DFT results

bare Mo(110) slab, surface Mo atom (bonded to 10 Mo, and to N of the adsorbate; 0.1 Å above the adsorbate-free surface's top heavy atom) beside intact adsorbed (3-aminopropyl)triethoxysilane, at a coverage of 0.65/nm²
functional: r2SCAN ΔSCF on r2SCAN+rVV10 geometries
remark: its lab check passed, but had no case like this
E_B(Mo 3d5/2) (E_F = 0, calibrated to one experimental line): 227.77 eV
Mo 3d5/2 relative binding energy (substrate line set to zero): -0.13 eV
Mo 3d5/2 CLS in the initial-state approximation, relative to the substrate peak: 0.02 eV
final-state term of ΔE_B(Mo 3d5/2) relative to the substrate peak: -0.15 eV

clean Ge(100)-p(2×2) with buckled dimers, Mo atom (bonded to O and 4 Cl) of intact adsorbed MoOCl4, at a coverage of 0.78/nm²
functional: PBEsol ΔSCF on r2SCAN+rVV10 geometries
remark: its lab check passed, but had no case like this; its calibration, in a metal, may not carry over; at best metastable, as a reacted form is lower; less sure, as electrons probably drifted into a level that the hole pulls down; less sure for a transition metal in a compound
Mo 3d5/2 binding energy (referenced to the vacuum level of the adsorbate-free surface, calibrated to one measured line): 234.73 eV

amorphous Ta2O5 with 4.7 OH groups/nm², Mo atom (bonded to 2 O and 2 Cl, and to 2 O of the surface) of intact adsorbed MoO2Cl2, at a coverage of 0.79/nm²
functional: HSE06 ΔSCF on r2SCAN+rVV10 geometries
remark: its lab check passed, but had no case like this; one small patch, and a learned potential made the glass; the surface is metastable, as it has a lower form; its calibration, in a metal, may not carry over; less sure, as electrons probably drifted into a level that the hole pulls down; functionals disagree widely; less sure for a transition metal in a compound
Mo 3d5/2 binding energy (referenced to the vacuum level of the adsorbate-free surface, calibrated to one measured line): 238.30 eV

m-HfO2(010) between Mo(110) electrodes, Mo atom (bonded to 1 O at 2.23 Å, 9 Mo at 2.65 to 3.32 Å and 1 Al at 2.71 Å; bonded to the added Al; in the electrode's outer plane) at Al on Mo's site (in the electrode's outer plane) in a stack
functional: PBEsol ΔSCF on r2SCAN geometries
remark: atoms' shifts narrowly missed their lab check; one small model of the interface
Mo 3d5/2 core-electron binding energy (CEBE) from the Fermi level, with one-line calibration to experiment: 228.11 eV
E_B(Mo 3d) − mean E_B(Mo 3d, defect-free electrode interior): -0.07 eV
initial-state contribution to the Mo 3d core-level shift relative to the mean line position inside the electrode without the defect: 0.04 eV
Mo 3d CLS, final-state part (ref. electrode interior mean, no defect): -0.11 eV

bare Ni(111), Mo atom (in C5MoO5; bonded to 5 C and O, and to 3 Ni of the surface) of reacted Mo(CO)6 (split into C5MoO5 (on Ni) and CO (on Ni)), coverage 1.20 per nm²
functional: r2SCAN ΔSCF on r2SCAN+rVV10 geometries
remark: its lab check passed, but had no case like this; its calibration, in a metal, may not carry over; other products may be lower; less sure for a transition metal in a compound
E_B(Mo 3d5/2) (E_F = 0, calibrated to one experimental line): 227.70 eV

OH-terminated m-ZrO2(-111) (4.5 bridging OH nm⁻²), Mo atom (bonded to O and 4 Cl, and to 2 O of the surface) of intact adsorbed MoOCl4, at a coverage of 0.75/nm²
functional: PBEsol ΔSCF on r2SCAN+rVV10 geometries
remark: its lab check passed, but had no case like this; its calibration, in a metal, may not carry over; a bond of the surface opens; less sure, as electrons probably drifted into a level that the hole pulls down; functionals disagree widely; less sure for a transition metal in a compound
Mo 3d5/2 binding energy (referenced to the vacuum level of the adsorbate-free surface, calibrated to one measured line): 237.01 eV

hydroxylated monoclinic HfO2(001), with 7.6 bridging OH per nm², Mo atom (bonded to 6 F, and to O of the surface) of intact adsorbed MoF6, coverage 0.95 per nm²
functional: r2SCAN ΔSCF on r2SCAN+rVV10 geometries
remark: its lab check passed, but had no case like this; its calibration, in a metal, may not carry over; at best metastable, as a reacted form is lower; less sure, as electrons probably drifted into a level that the hole pulls down; functionals disagree widely; less sure for a transition metal in a compound
Mo 3d5/2 binding energy (referenced to the vacuum level of the adsorbate-free surface, calibrated to one measured line): 239.87 eV

clean C54-TiSi2(001) slab, Mo atom (in C6MoO5; bonded to 6 C) of reacted Mo(CO)6 (split into C6MoO5 (on Si and Ti) and O (on Si and Ti)), at a coverage of 0.64/nm²
functional: RPBE ΔSCF on r2SCAN+rVV10 geometries
remark: its lab check passed, but had no case like this; the thin slab distorts; the surface is metastable, as it has a lower form; its calibration, in a metal, may not carry over; other products may be lower; less sure for a transition metal in a compound
E_B(Mo 3d5/2) (E_F = 0, calibrated to one experimental line): 228.24 eV

bare GaN(10-10) surface, Mo atom (bonded to 6 C, and to Ga of the surface) of intact adsorbed Mo(CO)6, at a coverage of 1.01/nm²
functional: PBEsol ΔSCF on r2SCAN+rVV10 geometries
remark: its lab check passed, but had no case like this; its calibration, in a metal, may not carry over; less sure for a transition metal in a compound
Mo 3d5/2 binding energy (referenced to the vacuum level of the adsorbate-free surface, calibrated to one measured line): 233.84 eV

bare Cu(111) slab, Mo atom (in Cl2MoO; bonded to O and 2 Cl, and to 4 Cu of the surface) of the adsorbed product of the step MoO2Cl2 → MoOCl2* + O*, at a coverage of 1.14/nm²
functional: PBEsol ΔSCF on r2SCAN+rVV10 geometries
remark: its lab check passed, but had no case like this; not fully relaxed in its magnetic state; its calibration, in a metal, may not carry over; the product may have lower forms; less sure for a transition metal in a compound
E_B(Mo 3d5/2) (E_F = 0, calibrated to one experimental line): 228.85 eV